With TASK, we obtain for MgO3V [Cmcm] ((100) plane strained biaxially by +0.8%) a magnetic moment per atom of 0.20 Bohr magnetons per atom.

Calculations on Mn5Fe [Cmmm] with DFT-PBEsol (remark: doubtful: two programs disagree under PBEsol) yield a magnetic moment per atom of 0.04 Bohr magnetons per atom.

Calculations on FePt3 [P4/mmm] with DFT-PBEsol yield a magnetic moment per atom of 0.00 Bohr magnetons per atom. As measured, FePt3 (disordered, Fm-3m) has a saturation moment per atom of 1 μB (disordered by plastic deformation, 24.9 at.% Fe).

With DFT-PBEsol, we obtain for Co3PtNi2 [I41/amd] (-1.2% biaxial strain in the (001) plane) a magnetic moment per atom of 1.12 Bohr magnetons per atom.